| Crystal | System | Theory | Remark | A_iso(¹¹⁵In) [MHz] | A_min(¹¹⁵In) (hyperfine principal value of smallest magnitude) [MHz] | Principal ¹¹⁵In hyperfine coupling constant of intermediate magnitude [MHz] | ¹¹⁵In A-tensor principal value (largest by absolute value) [MHz] |
|---|---|---|---|---|---|---|---|
| InGaZnO4 in a low-density amorphous state at 4.75 g/cm³ | In atom (neighbours O at 1.99, 2.03, 2.07 and 2.15 Å; nearest metal Ga at 2.90 Å; 4.58 Å from the defect) at an O vacancy (charge +1; the missing O was bonded to 1 In, 1 Ga and 1 Zn; nearest metals Zn at 1.9 Å, In at 2.1 Å, Ga at 2.1 Å, Ga at 3.1 Å and Zn at 3.7 Å) | r2SCAN meta-GGA | not checked against measurements; a learned potential made the glass; this method's Ga and In couplings were 30 to 70% too small in two measured radicals; the isotropic part lacks core polarization; this form is never the stable one in HSE06 | 39.1 | 36.5 | 37.7 | 43.1 |